First-principles data

[HSE06 on r²SCAN geometries] an extra Ru atom in organosilicate glass (SiCOH) with one methyl group to three Si, charge 0, mean over cells (remark: not checked against measurements; the glass is a bond-switching model; a saddle is unconfirmed; a lower path may be missing): migration barrier over 10 Å from the lowest-energy site = 2.30 eV
[PBEsol on r²SCAN geometries] excess Rh atom in non-crystalline HfSiO₄, charge state 0, averaged over cells (remark: not checked against measurements; a learned potential made the glass; a lower path may be missing): migration barrier over 10 Å from the lowest-energy site = 1.41 eV
[PBEsol on r²SCAN geometries] excess Be atom in non-crystalline Al₂O₃, charge state +2, averaged over cells (remark: not checked against measurements; a learned potential made the glass): migration barrier over 10 Å from the lowest-energy site = 2.39 eV
[r2SCAN] excess K atom in non-crystalline GeO₂, charge state +1, averaged over cells (remark: not checked against measurements; a learned potential made the glass): migration barrier over 10 Å from the lowest-energy site = 0.59 eV
[r2SCAN] an extra Zn atom in amorphous In2O3, charge +2, mean over cells (remark: not checked against measurements; a learned potential made the glass; a lower path may be missing): migration barrier over 10 Å from the lowest-energy site = 1.96 eV
[r2SCAN] extra calcium atom in H-free silicon oxycarbide glass containing 9% C, charge state +2, averaged over cells (remark: not checked against measurements; the glass is a bond-switching model): migration barrier over 10 Å from the lowest-energy site = 1.56 eV
[r²SCAN+rVV10 on r²SCAN geometries] an extra Mg atom in amorphous SiO2, charge +2, mean over cells (remark: not checked against measurements; a learned potential made the glass): migration barrier over 10 Å from the lowest-energy site = 1.30 eV
[PBEsol on r²SCAN geometries] one additional Na atom in an amorphous SiOₓ network with x = 1.75, charge state +1, averaged over cells (remark: not checked against measurements; the glass is a bond-switching model): migration barrier over 10 Å from the lowest-energy site = 0.60 eV
[PBEsol on r²SCAN geometries] excess Al atom in non-crystalline Zr₂Al₂O₇, charge state +3, averaged over cells (remark: not checked against measurements; a learned potential made the glass): migration barrier over 10 Å from the lowest-energy site = 3.49 eV
[DD-PBE0 on r²SCAN geometries] an extra Mg atom in amorphous MgSiO3, charge +2, mean over cells (remark: not checked against measurements; a learned potential made the glass): migration barrier over 10 Å from the lowest-energy site = 2.28 eV
[PBEsol on r²SCAN geometries] extra Mo atom in organosilicate glass (SiCOH) whose bridges are one-quarter CH₂, charge state +1, averaged over cells (remark: not checked against measurements; the glass is a bond-switching model; an electronic state is unsure): migration barrier over 10 Å from the lowest-energy site = 1.29 eV
[PBEsol on r²SCAN geometries] interstitial Au in a-Si:H with 10 at.% H, charge state 0, averaged over cells (remark: not checked against measurements; a learned potential made the glass; charge or spin leaves the guest in some cells; a saddle is unconfirmed; a lower path may be missing): migration barrier over 10 Å from the lowest-energy site = 1.47 eV
[DD-PBE0 on r²SCAN geometries] excess Sr atom in non-crystalline InGaZnO₄, charge state +2, averaged over cells (remark: not checked against measurements; a learned potential made the glass): migration barrier over 10 Å from the lowest-energy site = 3.22 eV
[r²SCAN+rVV10 on r²SCAN geometries] excess Rh atom in non-crystalline SiO₂, charge state 0, averaged over cells (remark: not checked against measurements; a learned potential made the glass): migration barrier over 10 Å from the lowest-energy site = 1.17 eV
[DD-PBE0 on r²SCAN geometries] an extra Li atom in organosilicate glass (SiCOH) with one methyl group to each Si, charge +1, mean over cells (remark: not checked against measurements; the glass is a bond-switching model): migration barrier over 10 Å from the lowest-energy site = 0.88 eV
[r2SCAN] excess Li atom in non-crystalline Si₂N₂O, charge state +1, averaged over cells (remark: not checked against measurements; a learned potential made the glass; may be too low, as a lower state was found; the guest binds to a flaw of the glass in some cells): migration barrier over 10 Å from the lowest-energy site = 1.34 eV
[r²SCAN+rVV10 on r²SCAN geometries] Pb dissolved interstitially in low-k organosilicate glass (SiCOH) with two CH3 groups for every three Si, charge state +1, averaged over cells (remark: not checked against measurements; the glass is a bond-switching model): migration barrier over 10 Å from the lowest-energy site = 0.88 eV
[r²SCAN+rVV10 on r²SCAN geometries] extra Sn atom in organosilicate glass (SiCOH) whose bridges are one-quarter CH₂, charge state 0, averaged over cells (remark: not checked against measurements; the glass is a bond-switching model): migration barrier over 10 Å from the lowest-energy site = 2.32 eV
[r2SCAN] excess K atom in non-crystalline Al₂SiO₅, charge state +1, averaged over cells (remark: not checked against measurements; a learned potential made the glass; a lower path may be missing): migration barrier over 10 Å from the lowest-energy site = 2.74 eV
[r2SCAN] interstitially incorporated Al in H-containing amorphous SiOCN (11% H), charge state 0, averaged over cells (remark: not checked against measurements; the glass is a bond-switching model; a lower path may be missing): migration barrier over 10 Å from the lowest-energy site = 2.91 eV
[PBEsol on r²SCAN geometries] Ga dissolved interstitially in low-k organosilicate glass (SiCOH) with two CH3 groups for every three Si, charge state +1, averaged over cells (remark: not checked against measurements; the glass is a bond-switching model): migration barrier over 10 Å from the lowest-energy site = 0.65 eV
[r²SCAN+rVV10 on r²SCAN geometries] excess Co atom in non-crystalline GeSe₂, charge state 0, averaged over cells (remark: not checked against measurements; a learned potential made the glass; charge or spin leaves the guest in some cells; the guest binds to a flaw of the glass in some cells; an electronic state is unsure): migration barrier over 10 Å from the lowest-energy site = 1.68 eV
[r2SCAN] excess Ga atom in non-crystalline In₂O₃, charge state +3, averaged over cells (remark: not checked against measurements; a learned potential made the glass): migration barrier over 10 Å from the lowest-energy site = 2.52 eV
[r2SCAN] extra gallium atom in H-free silicon oxycarbide glass containing 9% C, charge state +1, averaged over cells (remark: not checked against measurements; the glass is a bond-switching model): migration barrier over 10 Å from the lowest-energy site = 0.48 eV